Calculated properties

| Crystal | Space group | System | Method | Result |
|---|---|---|---|---|
| BBeLiO3 | P-1, no. 2 | - | r²SCAN, harmonic | r2SCAN frequency of the lowest optical mode at Γ (negative values denote imaginary frequencies) 151 cm-1; highest Γ-point phonon frequency without LO-TO splitting (r2SCAN) 1337 cm-1; lowest wavenumber of the cell-doubling phonons calculated with r2SCAN (negative if imaginary) 82 cm-1; frequency of the leading phonon instability in r²SCAN (negative, 0 if no mode is unstable) 0 cm-1; highest phonon frequency calculated with r2SCAN 1508 cm-1; mean phonon wavenumber at the r²SCAN level 604 cm-1 |
| BIr3Sc | Pm-3m, no. 221 | - | r²SCAN, harmonic | r2SCAN frequency of the lowest optical mode at Γ (negative values denote imaginary frequencies) 100 cm-1; highest Γ-point phonon frequency without LO-TO splitting (r2SCAN) 630 cm-1; lowest wavenumber of the cell-doubling phonons calculated with r2SCAN (negative if imaginary) 78 cm-1; frequency of the leading phonon instability in r²SCAN (negative, 0 if no mode is unstable) 0 cm-1; highest phonon frequency calculated with r2SCAN 777 cm-1; mean phonon wavenumber at the r²SCAN level 250 cm-1 |
| Sr2Sb | I4/mmm | - | r²SCAN, harmonic | r2SCAN frequency of the lowest optical mode at Γ (negative values denote imaginary frequencies) 63 cm-1; highest Γ-point phonon frequency without LO-TO splitting (r2SCAN) 141 cm-1; lowest wavenumber of the cell-doubling phonons calculated with r2SCAN (negative if imaginary) 32 cm-1; frequency of the leading phonon instability in r²SCAN (negative, 0 if no mode is unstable) 0 cm-1; highest phonon frequency calculated with r2SCAN 155 cm-1; mean phonon wavenumber at the r²SCAN level 90 cm-1 |
| AcLiO4Zr | P4/nmm, no. 129 | - | r²SCAN, harmonic | r2SCAN frequency of the lowest optical mode at Γ (negative values denote imaginary frequencies) 54 cm-1; highest Γ-point phonon frequency without LO-TO splitting (r2SCAN) 734 cm-1; lowest wavenumber of the cell-doubling phonons calculated with r2SCAN (negative if imaginary) 30 cm-1; frequency of the leading phonon instability in r²SCAN (negative, 0 if no mode is unstable) 0 cm-1; highest phonon frequency calculated with r2SCAN 813 cm-1; mean phonon wavenumber at the r²SCAN level 314 cm-1 |
| BaCsMg3P3 | P4/nmm, no. 129 | element: Ba | r²SCAN+rVV10, harmonic | r2SCAN frequency of the lowest optical mode at Γ (negative values denote imaginary frequencies) 26 cm-1; highest Γ-point phonon frequency without LO-TO splitting (r2SCAN) 378 cm-1; lowest wavenumber of the cell-doubling phonons calculated with r2SCAN (negative if imaginary) 13 cm-1; frequency of the leading phonon instability in r²SCAN (negative, 0 if no mode is unstable) 0 cm-1; highest phonon frequency calculated with r2SCAN 379 cm-1; mean phonon wavenumber at the r²SCAN level 199 cm-1 |
| Ruddlesden-Popper Ba2O4Pb | I4/mmm, no. 139 | - | r²SCAN, harmonic | r2SCAN frequency of the lowest optical mode at Γ (negative values denote imaginary frequencies) 72 cm-1; highest Γ-point phonon frequency without LO-TO splitting (r2SCAN) 557 cm-1; lowest wavenumber of the cell-doubling phonons calculated with r2SCAN (negative if imaginary) -56 cm-1; frequency of the leading phonon instability in r²SCAN (negative, 0 if no mode is unstable) -56 cm-1; highest phonon frequency calculated with r2SCAN 644 cm-1 |
| BaLiSb | P63/mmc, no. 194 | element: Ba | r²SCAN+rVV10, harmonic | r2SCAN frequency of the lowest optical mode at Γ (negative values denote imaginary frequencies) 66 cm-1; highest Γ-point phonon frequency without LO-TO splitting (r2SCAN) 332 cm-1; lowest wavenumber of the cell-doubling phonons calculated with r2SCAN (negative if imaginary) 36 cm-1; frequency of the leading phonon instability in r²SCAN (negative, 0 if no mode is unstable) 0 cm-1; highest phonon frequency calculated with r2SCAN 348 cm-1; mean phonon wavenumber at the r²SCAN level 153 cm-1 |